* Mo2C (Pbcn), N trapped at a vacancy of C, N next to 6 Mo: DFT-r2SCAN (remark: not checked against measurements; the lowest interstitial has a host atom off its site, which may take a high barrier to reach; in the undisturbed crystal it would dissolve less, bind to vacancies more strongly and perhaps move faster) binding energy of interstitial nitrogen to the vacancy excluding ZPE (positive for attraction) 2.05 eV, ZPE-corrected binding energy of interstitial nitrogen to the vacancy (positive for attraction) 2.05 eV